{"formula": "amorphous-like RuO₂ layer on Ru(0001) with 3.8 surface OH per nm² (modelling Ru's native oxide)", "case": "reaction C2H3O2* + H2O → AcOH + OH* at a full inhibitor layer of acetic acid (bound by AcOH + OH* → C2H3O2* + H2O; 3.8 per nm²), slab cell with a surface area of 1.57 nm²", "xc": "rev-vdW-DF2//r²SCAN+rVV10", "remark": "r2SCAN+rVV10 missed its lab check on layers' densities and losses; its electronic state is in doubt; one patch of a glass that a learned potential made; other bonds change too", "activation barrier from the adsorbed state [eV]": 1.37, "transition-state level, with the zero of energy at the separated reactants [eV]": 0.25, "reaction energy to the fully separated products, referenced to the separated reactants [eV]": 0.83}
{"formula": "amorphous MoO₃ with 4.1 OH/nm² (model of the native oxide on Mo)", "case": "Mo(C6H6)2 adsorbed, slab cell with a surface area of 1.46 nm²", "xc": "optB88-vdW//r²SCAN+rVV10", "remark": "not checked against measurements; a structure isn't fully relaxed; one patch of a glass that a learned potential made", "ΔE_ads for the molecularly adsorbed state (negative = stable) [eV]": -2.50}